DFT results

Cu2CdSiS4 [Pmn21], at 5 GPa | r²SCAN | strong-absorption onset (α = 10 μm⁻¹): 3.163 eV | 589 nm reflectivity: 23.49 % | refractive index n (λ = 589 nm): 2.879 | imaginary part of the refractive index at 589 nm: 0.078 | refractive index n (λ = 193 nm): 2.226 | imaginary part of the refractive index at 193 nm: 1.650
ordered Mg0.25Zn0.75WSe4 [C2] | PBEsol | D(E) averaged from about 0.4 eV below to about 0.4 eV above E_F: 0.233 states/eV per atom
CdGa2 [I4/mmm], on the lattice of InGa2 | SevenNet-l3i5 (machine-learned potential) (remark: doubtful: it relaxed to a cell whose proportions differ from the given one's by over 8%) | elastic constant C11: 20.52 GPa | elastic constant C12: 32.98 GPa | elastic constant C13: 28.94 GPa | elastic constant C33: 35.96 GPa | elastic constant C44: -2.32 GPa
CuF3 [C2/m], shear strain of +3% between the [010] and [001] directions | rev-vdW-DF2 | strong-absorption onset (α = 10 μm⁻¹): 1.630 eV | 589 nm reflectivity: 23.70 % | refractive index n (λ = 589 nm): 2.598 | imaginary part of the refractive index at 589 nm: 0.821 | refractive index n (λ = 193 nm): 1.045 | imaginary part of the refractive index at 193 nm: 0.000
AlNF [C2/m], cell parameters taken from InNF | LDA | calculated E_g: 0.47 eV
VNiSi [Pnma], +2.4% uniaxial strain along [001] | r²SCAN | D(E) averaged from about 0.4 eV below to about 0.4 eV above E_F: 0.708 states/eV per atom | total energy per atom referenced to zero strain: 4.315 meV per atom | σ_uniaxial (tensile > 0): 4.883 GPa
Magnéli phase V9O17, (001)-plane biaxial strain: -0.75% | LDA (remark: doubtful: the cells may differ in a second way, such as a distortion that only some of them made, so their differences needn't come from the stated change) | D(E) averaged from about 0.4 eV below to about 0.4 eV above E_F: 0.587 states/eV per atom | largest single-site spin moment (m_max): 1.279 μ_B
Cr2OSBr2 [Pmmn], 0.5 GPa | PBE0 | calculated E_g: 2.93 eV